Calculated properties

C6H6N4O2 [P-1, #2]
functional: r2SCAN+rVV10
gap slope with pressure: -49.2 meV/GPa
theoretical gap slope with log volume: 0.93 eV
theoretical least direct gap slope with log volume: 1.09 eV
hydrostatic bulk modulus: 18.9 GPa

ordered Hf0.5Zr0.5Ru [Fm-3m, #225]
functional: r²SCAN
electrons per atom (filled shells, Hf 5d): 2.8
band centre from the Fermi level (filled shells, Hf 5d): -3.03 eV
electrons per atom (filled shells, Zr 4d): 2.9
band centre from the Fermi level (filled shells, Zr 4d): -3.06 eV
electrons per atom (filled shells, Ru 4d): 7.4
band centre from the Fermi level (filled shells, Ru 4d): -2.88 eV